Simulation summary

| Crystal | Space group | Case | Functional | Result |
|---|---|---|---|---|
| BaSrCu2S2F2 | P4mm | +3.6% shear strain between [110] and [001] | DD-r²SCANH | calculated smallest valence-to-conduction band gap at the same k-point 3.492 eV |
| Cu₂PS₄ | I4̄2m | +2.4% biaxial strain in the (001) plane, other dimensions held | r2SCAN | average nearest-neighbour interatomic distance 2.133 Å; shortest S–X distance (X in the first shell) 2.065 Å; longest S–X distance (X = first-shell neighbor) 2.304 Å |
| Ba2AgAs | R3m | - | PBEsol | formation energy per atom -0.63 eV/atom |
| CaCo2GeP | I4mm | on the lattice of SrCo2GeP | r²SCAN+rVV10 | calculated E_g 0.00 eV |